compound & space group & case & theory & remark & result \\
\hline
4L-MoSe$_2$ with the stacking sequence AbA-CaC-AbA-BaB & - & sites lettered from the bottom, anions in capitals & rev-vdW-DF2 & not checked against measurements & valence-band maximum (VBM) vs. vacuum above the slab -5.260 eV; CBM energy referenced to the top-surface vacuum level -4.319 eV \\
CCHC(C)CO adsorbed on the Ru(10-11) surface & - & - & optB88-vdW//rev-vdW-DF2 & the same calculation in rev-vdW-DF2 missed its lab check & E$_{form}$ (ref. CH$_4$(g), H$_2$O(g), H$_2$(g)) 5.52 eV \\
non-crystalline InGaZnO$_4$ formed by cooling at 270 kelvin per picosecond & - & O atom (bonded to 1 In and 3 Zn at 1.88 to 2.16 Å), defect-free, quenched sample 4 & LAK on r2SCAN geometries & such values missed their lab check; a learned potential made the glass & ¹⁷O QCC (C_Q) 2.30 MHz \\
amorphous SiO2 with 4.1 OH per nm² & - & reaction [C4H10O2Si]H* + Ru(EtCp)2 → [C4H10O2Si]Ru(EtCp)* + EtCpH (Ru(EtCp)2 = bis(ethylcyclopentadienyl)ruthenium) at a full inhibitor layer of butyltrihydroxysilane (bound by Si(nBu)(OH)3 + H* → SiC4H11O2* + H2O; 2.8 per nm²), less one molecule per cell,, 1.45 nm² cell & ωB97M-V//r2SCAN+rVV10 & not checked against measurements; an unconfirmed saddle; one patch of a glass that a learned potential made; the slab has a lower form & apparent barrier (transition state vs. separated reactants) 1.24 eV; activation energy E$_a$ referenced to the adsorbed state 2.37 eV \\
the gas-phase dissociation CaMe2⁺ → CaMe⁺ + CH3 & - & - & ωB97M-V//ωB97X-D3(BJ) & not checked against measurements & D(0 K) 0.54 eV \\
reactant complex of the gas-phase reaction MoH2Cp2 + SiH3OSiOSiH3 → MoH(SiH(OSiH3)2)Cp2 & - & singlet; second reactant: a molecular model of a twofold Si, which is a silylene; surface modeled: silica & ωB97X-D3(BJ) & - & d(Mo–H) for the bond broken by the reaction 1.69 Å; Mo-H Mayer bond order (bond broken by the reaction) 0.69; d(Mo–Si) for the bond formed by the reaction 3.29 Å; MBO of the Mo–Si bond that forms in the reaction 0.26; d(Si–H) for the bond formed by the reaction 2.05 Å; MBO of the Si–H bond that forms in the reaction 0.18 \\
gaseous BCl3(SMe2)⁺ & - & doublet, in loosely held pieces, cation of: trichloro(dimethyl sulfide)boron & ωB97X-D3(BJ) & - & minimum internuclear distance r$_{min}$(B–Cl) 1.708 Å; interatomic distance d(B-S) 3.721 Å \\
hafnium zirconate & #7 & hydrogen–yttrium complex (H$_\text{i}$–Y$_\text{Hf}$), polar orthorhombic phase, Hf and Zr in alternate (001) planes, charge 0, C1 symmetry & DFT-r2SCAN & - & length of the defect's H-O bond 0.972 Å; H...O separation between the hydrogen of the defect and the closest acceptor it points towards 1.971 Å; total spin magnetic moment 0 μB \\